[MS0] KRh2As2(100) surface in I4/mmm, 7.9 Å thick film (remark: doubtful: it includes the strain energy of another functional's geometry): surface energy = 1.06 J/m²